Simulation summary

LaThN2 in R-3m, (10-17) surface / DFT-r2SCAN / work function 2.21 eV
RhCuGa2 in Cmme, orthorhombic, (110) face / DFT-r2SCAN / work function 4.73 eV
PdPb2 in I4/mcm, tetragonal, (312) face / r2SCAN+rVV10 / work function 4.10 eV
InNbS2 in P-6m2, (0001) surface / DFT-r2SCAN / work function 3.79 eV
TlHf2ZrS6 in P-62m, (0001) surface, another cut / DFT-r2SCAN / work function 2.67 eV
Zr2ReRh in Fm-3m, (211) surface / r2SCAN+rVV10 / work function 3.65 eV
AcPdN in P42/mmc, tetragonal, (001) face / DFT-r2SCAN / work function 1.75 eV
LiLu2Ru in Fm-3m, cubic, (111) face / DFT-r2SCAN / work function 2.77 eV
BaPtGe3 in I4mm, tetragonal, (100) face / DFT-PBE / work function 3.64 eV
Mg2Pt in Pnma, orthorhombic, (102) face / DFT-r2SCAN / work function 3.46 eV
cubic Laves phase SrIr2, (111) face / DFT-r2SCAN / work function 2.36 eV
α-WSi2, (101) face / DFT-r2SCAN / work function 5.12 eV; vs experiment: WSi2 (I4/mmm): work function 4.7 eV (300 K)
ZrPd2 in I4/mmm, tetragonal, (103) face / DFT-r2SCAN / work function 4.05 eV
BaGe2 in P6/mmm, hexagonal, (111) face / r2SCAN+rVV10 / work function 3.31 eV
LaIr2Ga2 in P4/nmm, tetragonal, (101) face / DFT-PBE / work function 3.34 eV
ZrIr5AuAl3 in P4/mmm, tetragonal, (115) face / DFT-r2SCAN / work function 5.06 eV
Au3InBi in P-3m1, trigonal, (0001) face / r2SCAN+rVV10 / work function 4.07 eV
Ni3Sb2Se2 in C2/m, monoclinic, (001) face, no spin / DFT-r2SCAN / work function 4.74 eV
ThRuSi3 in I4mm, tetragonal, (100) face / r2SCAN+rVV10 / work function 4.07 eV
BaZr2SeS3 in I4/mmm, tetragonal, (001) face / r2SCAN+rVV10 / work function 3.65 eV
Ir3P2 in P4/nmm, tetragonal, (001) face / DFT-r2SCAN / work function 4.97 eV
VS in Pmmn, (001) surface / r2SCAN+rVV10 / work function 4.52 eV
LiAc2Ir3 in R-3m, rhombohedral, (0001) face / DFT-PBE / work function 2.46 eV
Ba2Cu3Si in P6/mmm, (20-21) surface / DFT-r2SCAN / work function 2.84 eV